Formula & Space group & System & Method & Remark & Result \\
\hline
Ba$_{4}$Zr$_{3}$O$_{10}$ in the Ruddlesden-Popper structure & - & (001) film at +2% biaxial strain, space group Cmce, the ideal Ruddlesden-Popper cell's axes a ≤ b & PBEsol & the same calculation in PBEsol on the r2SCAN+rVV10 structure missed its lab check; its symmetry isn't settled & optical permittivity along a 4.72; optical permittivity along b 4.72; optical permittivity along c 4.78 \\
polar Pca2₁ Hf$_{0.5}$Zr$_{0.5}$O$_{2}$ containing Ba on 3.12% of cation sites together with compensating O-site vacancies on 1.56% of O sites & - & (111) film at +2% biaxial strain, one quasi-random Zr16Hf15BaO63 cell, uniform polarization reversal with oxygen crossing the cation planes, through Pbcm & HSE06 on r²SCAN+rVV10 geometries & - & calculated band gap (at the transition state) 5.1 eV \\
ordered Hf$_{0.5}$Zr$_{0.5}$O$_{2}$ & Pc & Ag atom occupying a Hf lattice site, polar orthorhombic phase, Hf and Zr in alternate (001) planes, charge -2, spin 1/2, about C1 symmetry, nucleus: Zr with 7 O at 2.05 to 2.24 Å, 3.44 Å from the atom with the most spin & r²SCAN on HSE06 geometries & - & net spin on the atom (in its Voronoi cell) -0.002 electrons \\
amorphous oxide with a metal composition of In:Ga:Zn = 3:2:1 & - & In atom (bonded to 5 O at 2.06 to 2.21 Å), defect-free, quenched sample 6 & r2SCAN & such values missed their lab check, which had only other elements; a learned potential made the glass & quadrupole coupling C_Q of ¹¹⁵In -225 MHz; field-gradient asymmetry η 0.77 \\
adsorbate-free buckled-dimer Si(100)-p(2×2) surface & - & one impact of a neutral 25 eV Ar atom, incident at 30° from the normal, on a line that passes 0.69 Å from Si at the top and 1.27 Å from Si 1.4 Å below the top, slab at 0 K, depths below the host's highest atom, negative above it & r²SCAN molecular dynamics & one trajectory, not a mean & gain in potential energy (at 470.5 fs) 9.52 eV \\
Mo growth on Mo(111) by thermal ALD with sequential exposures to MoO$_{2}$(acetylacetonate)2 and H$_{2}$O & - & doses: 10 Pa for 2 s then 100 Pa for 10 s, with 5 s purges, acac: acetylacetonate & a mean-field microkinetic model on optB88-vdW//rev-vdW-DF2 (worse than guessing on published processes) & this model missed its lab check; the precursor already loosens a ligand as it lands; the model has no sink for the precursor's carbon, so any that stays limits growth; a real surface may go on oxidising; saturation is unsure, as dense layers rebuild the surface; no growth of Mo, with solid C favoured; that may be false, as this functional puts deposition too far uphill & net Mo growth per cycle (100 °C) 0.00 atoms/nm²; net Mo growth per cycle (200 °C) 0.00 atoms/nm² \\
amorphous AlOF model & - & ligand transfer F* + AlCl3 → Cl* + AlFCl2, which hands Cl to a top Al atom (originally bonded to 4 F and 2 O), 1.39 nm² cell & rev-vdW-DF2//r²SCAN+rVV10 & not checked against measurements; one site of one small amorphous model; the starting site has a lower form & energy of the most strongly bound state found (relative to the separated reactants) -1.90 eV; reaction energy (from the most strongly bound state found to the separated products) 1.98 eV \\
clean Cu(110) surface & - & gain peak (mostly the antisymmetric C-H stretch of CH3 bonded to Si; the lower in wavenumber of 2 such) in the infrared difference spectrum (after less before, reacting groups only, field normal to the surface, 20 cm-1 line width) of the step SiMe3(NMe2) → SiMe3* + NMe2*, 1.1 nm² cell & r²SCAN+rVV10 & not checked against measurements; the product may have lower forms & infrared intensity gained (per cell, as that of one line of the same height) 16 km/mol \\